Simulation summary

Q: What does rev-vdW-DF2 with spin-orbit coupling give for a bilayer of GaSe-type GaInS2 (S-In-Ga-S from the bottom) on GaSe-type GaInS2 (S-Ga-In-S from the bottom) in AbbA BccB stacking (sites lettered from the bottom, anions in capitals) (remark: not checked against measurements)?
A: The change in average atomic-site electrostatic potential from the bottom layer to the top layer is -4.0 mV.

Task: estimate the rev-vdW-DF2 with spin-orbit coupling result for a parallel bilayer of GaSe-type GaTe in AbbA BccB stacking (stacking listed bottom to top, anions in uppercase) (remark: not checked against measurements).
Answer: change in average atomic-site electrostatic potential from the bottom layer to the top layer -52.4 mV

Q: What does HSE06 on r²SCAN+rVV10 geometries give for an antiparallel-stacked CaI2 bilayer in the AbC AcB configuration (stacking listed bottom to top, anions in uppercase) (remark: not checked against measurements)?
A: The change in average atomic-site electrostatic potential from the bottom layer to the top layer is -9.5 mV.

Q: What does rev-vdW-DF2 with spin-orbit coupling give for a parallel bilayer of GaSe-type InTe in AbbA BccB stacking (stacking listed bottom to top, anions in uppercase) (remark: not checked against measurements)?
A: The change in average atomic-site electrostatic potential from the bottom layer to the top layer is -45.2 mV.